Computed values

1. Co<sub>2</sub>Sc<sub>5</sub>Te (Fmmm), neutral Sc<sub>Co</sub>, 32-atom simulation cell: vdW-DF2 density of states within about 0.4 eV of the Fermi level 1.106 states/eV per atom
2. Ni<sub>2</sub>PtRu (P4/mmm), (110) facet, 11.2 Å thin film: DFT (r2SCAN) mean distance to the nearest neighbour 2.512 Å, distance between the film's outermost nuclei 9.457 Å, shortest distance between two atoms 2.446 Å
3. SnInAu (P6<sub>3</sub>mc), Li<sub>Au</sub>, sublattice concentration 1/8: DFT (r2SCAN) lattice constant a 4.533 Å, lattice constant c 8.184 Å, mean distance from the doped site to its 7 nearest neighbours 2.989 Å, change in volume per atom -0.217 %
4. ordered Mg<sub>0.5</sub>Zn<sub>0.5</sub>La (P4/mmm), (110) facet, 10.7 Å thin film: vdW-DF-cx (remark: doubtful: it includes the strain energy of another functional's geometry) surface energy 1.14 J/m2
5. BaEu3H4Cl4 (I4mm): DFT (PBEsol) density 5.464 g/cm³, mean distance to the nearest neighbour 2.610 Å, lattice constant a 5.721 Å, lattice constant c 13.72 Å, mean distance from Eu to its 4 nearest neighbours 2.415 Å, mean distance from Ba to its 4 nearest neighbours 2.585 Å
6. La4SbTe7 (P-4m2), I substituting for Te (site 2 of 5), 1 in 14: hybrid DFT (HSE06) density of states within about 0.4 eV of the Fermi level 0.154 states/eV per atom
7. Zn<sub>2</sub>BaSb<sub>2</sub> (P4/nmm), (100) facet, 5.0 Å thin film: PET-OMat-S (machine-learned potential) surface energy 0.30 J/m2
8. Ga<sub>2</sub>Cs<sub>2</sub>As<sub>2</sub>O (C2/m), (110) facet, 11.4 Å thin film: MACE-MPA-0 (machine-learned potential) surface energy 0.35 J/m2
9. Na3Sr3Sb2Bi (P-62m), (10-10) surface, 14.2 Å film: DFT (PBEsol) ionization energy 2.84 eV
10. Rb<sub>3</sub>FrTe<sub>2</sub> (P-4m2): TASK theoretical widest gap near the Fermi level 4.011 eV, theoretical gap between filled and empty levels 4.011 eV
11. Al<sub>5</sub>Ga<sub>4</sub>Zn (P2/m), (110) facet, 8.1 Å thin film: hybrid DFT (HSE06) (remark: doubtful) density of states within about 0.2 eV of the Fermi level 0.343 states/eV per atom
12. A15 CoV<sub>3</sub>, Pd<sub>Co</sub>, sublattice concentration 1/8: HISS (remark: doubtful: the average over energy may be far from the value at the Fermi level itself, and can even change the other way) density of states within about 0.4 eV of the Fermi level 0.547 states/eV per atom
13. Ta3W3Si2Ge (P-62m): DFT (PBEsol) density of states within about 0.4 eV of the Fermi level 0.377 states/eV per atom, energy of mixing from TaWSi and TaWGe in the P-62m structure 47.94 meV/atom
14. RuTi<sub>3</sub> (Immm), (010) facet, 8.9 Å thin film: DFT (LDA) work function 4.70 eV
15. cubic barium stannate, Co<sub>Sn</sub>, sublattice concentration 1/8: DFT (r2SCAN) lattice constant a 4.113 Å, mean distance from the doped site to its 6 nearest neighbours 2.008 Å, change in volume per atom -1.285 %
16. InNbTi<sub>2</sub> (Fm-3m), (110) facet, 9.2 Å thin film: DFT (PBEsol) surface energy 1.94 J/m2